DFT results

Calculations on a free-standing (111) film of 5 cation layers cut from polar orthorhombic (Pca21) Hf0.5Zr0.5O2 (polar axis c, Hf and Zr in alternate planes, with 4 × (O replaced by 2 F) on each face per 45 Å² cell) with one-shot HSE06 on r2SCAN+rVV10 orbitals and geometries (remark: not checked against measurements) yield a ΔIP vs. bare film (bulk VBM reference, mean of both surfaces) of 1.48 eV.

With r2SCAN+rVV10, we obtain for a free-standing (001) film of 6 cation layers cut from antipolar orthorhombic (Pbca) ZrO2 (indexed on a 10.1 × 5.3 × 5.1 Å cell, with 2 × (O replaced by NH) on each face per 53 Å² cell) (remark: not checked against measurements; the bare film is only metastable; sensitive to the arrangement of H) a ΔIP vs. bare film (bulk VBM reference, mean of both surfaces) of -0.14 eV.